| formula | space group | system | functional | remark | result |
|---|---|---|---|---|---|
| beta-Si3N4 | P6_3/m | Al_Si–Mg_Si, lowest-energy configuration for each charge state | DFT-r2SCAN | the pair may not be bound; not checked against measurements | transition level ε(-1/-2) measured from the VBM 0.54 eV; pressure coefficient of the (-1/-2) charge transition level with respect to the valence band edge 21 meV/GPa; d(E_C − E_T)/dp, -1/-2 level -7 meV/GPa |
| amorphous InZnO_x (In/Zn = 2/1) | - | O atom (neighbours In at 2.07 Å (which has 5 O), In at 2.13 Å (5 O), In at 2.17 Å (5 O), In at 2.42 Å (6 O); 3.99 Å from the defect) at an O vacancy (charge +2; the missing O was bonded to 2 In and 1 Zn; nearest metals Zn at 1.5 Å, In at 2.1 Å, Zn at 2.7 Å, In at 2.9 Å and Zn at 3.1 Å) | LAK on r2SCAN geometries | such values missed their lab check; a learned potential made the glass | ¹⁷O quadrupolar coupling constant C_Q 2.56 MHz; asymmetry parameter of the nuclear quadrupole interaction 0.57 |
| Cl on O's site in amorphous In2O3 | - | at an O site originally bonded to In at 2.05 Å, In at 2.11 Å, In at 2.20 Å, In at 2.23 Å | HSE06 (relaxed in HSE06) | a learned potential made the glass; not checked against measurements; one site in one model | Fermi level, counted upwards from the conduction band minimum, at which the ion takes two electrons and parts into a neutral O vacancy and a distant ion (charge +1) 0.61 eV |
| dissociative electron capture by gaseous MoF5(NiPr2) to form the MoF5⁻ anion and neutral NiPr2 | - | - | r2SCAN-D4//ωB97X-D3(BJ) | not checked against measurements | thermochemical threshold at 0 K -0.70 eV |
| gaseous SnCl2I2 | - | - | ωB97X-D3(BJ) | - | permanent electric dipole moment (μ) 1.55 D |
| polar orthorhombic (Pca21) ZrO2 with N on 3.12% of the anion sites and compensating vacancies on 1.56% of the O sites | - | (001) film at +2% biaxial strain, Zr32O61N2 cell, lowest unconstrained path found for polarization reversal in 32 formula units | DFT (LDA) | not checked against measurements; the path passes a structure below both polar states | polarization switching barrier 22.2 meV per formula unit |
| Al at the coincidence boundary between Mo (110) and Ti (0001) | - | A = 1.05 nm² per solute, coincidence lattice of 15:14 surface meshes, azimuthal rotation 0.4°, Ti strained by 1.4% and -0.6% | DFT-r2SCAN | this method missed its lab check; an idealized interface, with no sites tried inside the Ti; the partner has distorted; a lower, rearranged form isn't counted; may depend strongly on the coverage; the host has moments that may be an artifact | Rice-Wang embrittlement energy per solute atom, signed negative for embrittlers and positive for cohesion enhancers, solute ending up on the Mo fracture surface -0.21 eV; W_sep(segregated) − W_sep(clean), solute on the Mo free surface -0.03 J/m2 |
| MoO2Br2 adsorbed on the Mo(321) surface precovered with 7.2 × 10^14 CH3/cm² | - | 1.11 nm² of surface per periodic cell | rev-vdW-DF2 | this method missed its lab check on clean surfaces; the layer rearranges into a higher form than its reference, and a lower one may exist; the search may have missed a lower arrangement of the layer | E_ads (negative if bound) -3.63 eV |
| Al(CH3)2 on the Al/Rh-terminated (110) surface of RhAl at an initial F coverage of 11.9 atoms nm⁻² | - | 1.01 nm² of surface per periodic cell | RPBE//rev-vdW-DF2 | the same calculation in rev-vdW-DF2 missed its lab check on clean surfaces; the surface itself rearranges; the layer rearranges into a lower form than its reference; an adsorbed state may be short-lived; the layer has a lower arrangement that the search missed; may include a further rebuilding of the surface | formation energy E_f with respect to solid aluminum and gaseous CH4 and H2 -0.75 eV |
| cubic W | Im-3m | randomly distributed Pd_W substitutional defects, 3.0 for every 100 atomic sites of the perfect crystal | DFT-PBEsol | - | root-mean-square displacement of atoms from their ideal lattice positions 0.02 angstrom; maximum principal strain relative to the perfect crystal at equal volume, in any cell, ±2 percentage points 0.1 % |
| quartz (SiO2) | P3_221 | Al_Si–Li_i, charge -1, spin 1/2, about C1 symmetry, nucleus: Li with 4 O at 1.83 to 1.96 Å, 1 Al at 2.56 Å and 1 Si at 2.62 Å, part of the defect, 3.45 Å from the atom with the most spin | DFT-HSE06 | this charge is never the stable one | smallest-magnitude principal value of the ⁷Li hyperfine tensor 9.35 MHz; ⁷Li A-tensor eigenvalue with the second-largest absolute value 9.55 MHz; A(⁷Li) principal value (largest in magnitude) 14.2 MHz |
| the gas-phase ligand exchange Hf(C2H5)2F2 + Zn(C2H5)2 → Hf(C2H5)3F + Zn(C2H5)F | - | - | CCSD(T)//ωB97X-D3(BJ) | not checked against measurements | enthalpy of reaction at 298 K 128.3 kJ mol⁻¹ |
| gaseous LuF2 | - | name: lutetium difluoride | binary-encounter-Bethe (BEB) theory on G0W0 levels//ωB97X-D3(BJ) | not checked against measurements | electron-impact ionisation rate coefficient for Maxwellian electrons at kT = 2 eV 4.8e-16 m³/s; electron-impact ionisation rate coefficient for Maxwellian electrons at kT = 3 eV 2.3e-15 m³/s; electron-impact ionisation rate coefficient for Maxwellian electrons at kT = 5 eV 1.1e-14 m³/s; electron-impact ionisation rate coefficient for Maxwellian electrons at kT = 10 eV 4.6e-14 m³/s |
| reaction Rh(EtCp)(chd)(g) + 14 H2O(g) → Rh(s) + C6H6(g) + 7 CO2(g) + 39/2 H2(g) | - | chd: 1,3-cyclohexadiene | r2SCAN+rVV10//rev-vdW-DF2 | this method missed its lab check, putting depositions too far uphill | ΔE_elec of reaction 8.14 eV; reaction free energy ΔG(T = 200 °C, p_i = 1 bar for each gas) -1.91 eV; reaction free energy ΔG(T = 300 °C, p_i = 1 bar for each gas) -3.27 eV; reaction free energy ΔG(T = 400 °C, p_i = 1 bar for each gas) -4.69 eV |
| the second transition state in the aqueous cleavage of the Mo-N bond of MoO2(OH)-NHMoO2OH (a cluster model of the oxidised surface of a nitride of Mo) by HCl | - | 3 further explicit waters, etchant at 1 mol/L, its parts already together, a path on which the metal first binds the new group; at this point: Mo-N breaks and H transfer | B3LYP-D4/C-PCM | - | length of the Mo–N bond to the leaving group 2.329 angstrom; modulus of the imaginary frequency ω_i 762 1/cm |
| orthorhombic TiSi2 | Fddd | self-supporting film (orientation (111), thickness 0.87 nm), axes labelled so that a is shortest and c longest, 14-layer slab, both surfaces Si-terminated, cut plane 0.28 Å above the next Si layer, 4.4 N atoms/nm² in an ordered overlayer on the upper surface, T = 300 K, transport along [1-10], atomic-sphere projection | DFT-r2SCAN | - | proportion of the total ballistic conductance G_bal in atomic plane 6 from the top (a plane of silicon) 2.0 %; proportion of the total ballistic conductance G_bal in atomic plane 7 from the top (a plane of silicon) 1.6 %; proportion of the total ballistic conductance G_bal in atomic plane 8 from the top (a plane of silicon) 2.0 %; proportion of the total ballistic conductance G_bal in atomic plane 9 from the top (a plane of silicon) 1.8 %; proportion of the total ballistic conductance G_bal in atomic plane 10 from the top (a plane of titanium) 18.5 %; proportion of the total ballistic conductance G_bal in atomic plane 11 from the top (a plane of titanium) 17.9 % |
| adsorbate-free Al(111) surface | - | ordered monolayer of the alkyne C20H38 (R-C≡CH → RCC* + ½ H2, R = octadecyl), 1-molecule cell, 3.63 molecules/nm² | r2SCAN+rVV10 on rev-vdW-DF2 geometries | this kind of calculation missed its lab check; such changes were mostly too negative; a thicker slab binds a little more weakly | work function shift ΔΦ on coating -1.31 eV |
| fluorinated α-Al2O3(0001), with 15.3 F per nm² | - | reaction Al(OiPr)* + F* + iPrOH(g) → Al(OiPr)2* + HF(g) at a top Al atom (originally bonded to 3 O and 3 F), 1.37 nm² cell | rev-vdW-DF2//r2SCAN+rVV10 | not checked against measurements; a state may be metastable | ΔE of ligand uptake 0.95 eV |
| Ge-Ge bond cleavage in Ge(OH)2F-GeH3 (a cluster model of germanium) by OH⁻ in aqueous solution | - | 3 additional explicit H₂O, etchant at 1 mol L⁻¹, associative reaction path | ωB97M-V/C-PCM//B3LYP-D4 | this method missed its lab check | relative free energy ΔG of the bond-cleaved intermediate Int3 bearing a new group on the centre at 25 °C (separated reactants taken as zero) 34.9 kJ mol⁻¹; TS4 Gibbs energy ΔG referenced to the separate reactants at 25 °C (transfer of hydrogen) 35.3 kJ mol⁻¹; relative Gibbs energy of the post-reaction complex (25 °C, separated reactants as zero) -52.9 kJ mol⁻¹ |
| bare AlN(10-10) surface | - | Ta atom (bonded to 5 Cl, and to 2 N of the surface) of intact adsorbed TaCl5, areal coverage of 1.08 per square nanometer | r2SCAN ΔSCF on r2SCAN+rVV10 geometries | not checked against measurements; partly dissociated, with a bond stretched by over 18%; at best metastable, as a reacted form is lower; less sure for a transition metal in a compound | initial-state contribution to the Ta 4f7/2 core-level shift relative to Ta bonded to 5 Cl in gas-phase TaCl5 -0.69 eV |
| ordered Hf0.5Zr0.5O2 | Pc | Al_Hf–Ti_Hf, polar orthorhombic phase, Hf and Zr in alternate (001) planes, charge -2, spin 1/2, about C1 symmetry, nucleus: O with 2 Zr at 2.09 to 2.22 Å, 1 Al at 2.10 Å and 1 Ti at 2.12 Å, 2.12 Å from the atom with the most spin | DD-PBE0 on HSE06 geometries | - | ¹⁷O A_iso 2.35 MHz; anisotropic ¹⁷O hyperfine coupling constant b (A∥ = a + 2b) -2.12 MHz; site spin magnetisation (Voronoi-cell integration) 0.017 electrons |
| InP | - | C_P–C_P, lowest-energy configuration for each charge state | DFT-HSE06 | - | lowest principal elastic dipole moment at charge +2 and E_F = E_v (positive sign: defect expands the lattice) -4.0 eV; second-largest principal value of the elastic dipole tensor P_ij at q = +2 with the Fermi level at the valence band edge (positive sign for expansion) -0.8 eV; largest principal elastic dipole component, q = +2, Fermi level referenced to and set at the VBM (positive sign for lattice dilation) 0.0 eV |
| H_i in a-In-Zn-O (In:Zn = 1:1) | - | 162-atom supercell, sample 6 | HISS + transition-state theory with r2SCAN prefactors | a learned potential made the glass; the activation energy is too high, to judge by measurements | log10 of the defect diffusion coefficient in cm²/s for charge state +1 at 100 °C -17.4 |
| Si0.5Ge0.5(100) surface with OH bound to the Si atom and H to the Ge atom of each dimer, on alternating sides of the row | - | O atom (in C5H2F6O2; bonded to H and C; donating an H bond to O) of reacted hexafluoroacetylacetone (enol) (inserted into a surface Ge-Si bond), areal coverage of 0.82 per square nanometer | HSE06 ΔSCF on r2SCAN+rVV10 geometries | not checked against measurements; one random arrangement of the alloy; other products may be lower | O 1s BE shift vs. O bound to H and C in Hhfac vapor -2.63 eV |
| ZrCp(NMe2)3 adsorbed on bare θ-TaN(0001), ending in Ta | - | molecularly adsorbed at 1.12 per nm² | r2SCAN+rVV10 | partly dissociated, with a bond stretched by over 18%; the surface is metastable, as it has a lower form; at best metastable, as a reacted form is lower in r2SCAN+rVV10 | net QTAIM charge of the adsorbate -2.22 e; ΔWF on adsorption -2.26 eV |
| GaAs | - | Zn_Ga–V_As, total spin moment of 1 μB in the -1 charge state and 0 μB in the -2 charge state | DFT-HSE06 | one charge is never the lowest (negative U); such values missed their lab check | relaxation energy in charge state -1, from the equilibrium geometry of charge state -2 0.39 eV; relaxation energy in charge state -2, from the equilibrium geometry of charge state -1 0.48 eV |
| Ru(0001) fully covered with fcc-site H | - | C atom (bonded to 3 H and C; one of 6 alike) of intact adsorbed SiH2(NHtBu)2, areal coverage of 0.63 per square nanometer | RPBE ΔSCF on r2SCAN+rVV10 geometries | not checked against measurements; at best metastable, as a reacted form is lower; the hole is probably overscreened in this small cell; a charge-transfer final state, so the main line may lie higher | core-level C 1s binding-energy shift (relative to C bonded to 3 H and C in gaseous SiH2(NHtBu)2, after adding the adsorbate-free surface's work function) -0.23 eV |
| aqueous Ga-N scission with OH⁻ as the etching species (GaF2(H2O)-NHGa(OH)2(H2O) cluster for GaN) | - | 3 extra explicit H2O, [etchant] = 1 M, hydrolysis pathway | ωB97M-V/SMD//B3LYP-D4 | this method missed its lab check; the metal has fewer neighbors than in many solids, so may react far more easily than its film; the metal may hold too few waters; ωB97M-V's barriers on metals are below measured ones; forms with a further bridge, which can be much lower, were left out | gas-phase electronic contribution to the activation free energy at 25 °C 34.9 kJ mol⁻¹; continuum solvation contribution to ΔG‡ at 25 °C 23.5 kJ mol⁻¹; zero-point correction to the Gibbs free energy barrier at 25 °C -5.0 kJ mol⁻¹; thermal correction to ΔH‡ at 25 °C (ZPE not included) -0.6 kJ mol⁻¹; contribution of the entropy of activation to ΔG‡ at 25 °C (−TΔS‡) -0.2 kJ mol⁻¹ |
| AlH* on Al/Cu-terminated η2-CuAl(001), Miller indices in the b < c < a setting | - | - | RPBE//rev-vdW-DF2 | the same calculation in rev-vdW-DF2 missed its lab check | E_form (ref. Al(s), H2(g)) -0.04 eV |
| amorphous indium-lanthanum oxide with a cation ratio of In:La = 5:1 | - | - | DFT-r2SCAN | a learned potential made the glass; not checked against measurements | share of linked metal-oxygen polyhedra that share a corner 62 %; share of linked metal-oxygen polyhedra that share an edge 34 %; share of linked metal-oxygen polyhedra that share a face 3 % |
| sublimation 1/2 Ga2(C5H12N3)2(NMe2)4(s) → GaC9H24N5(g) (C5H12N3 has SMILES CN(C)C(=[N-])N(C)C) | - | P-1 molecular crystal, 2 f.u. per primitive unit cell, hypothetical packing using the Al analogue as template, disorder reduced to one ordered configuration | rev-vdW-DF2 | this method missed its lab check on differences between like compounds; this functional's sublimation energies depend on the pseudopotentials | ΔE_sub (static, no vibrations) 180.2 kJ mol⁻¹; sublimation enthalpy at 298 K, estimated as the static lattice energy magnitude minus 2RT 175.3 kJ mol⁻¹ |
| C2H4 adsorbed on Cl-terminated Si(111), with one Cl on each top Si atom | - | molecularly adsorbed at 0.87 per nm² | rev-vdW-DF2//r2SCAN+rVV10 | not checked against measurements | adsorption energy E_ads (negative = exothermic) -0.15 eV |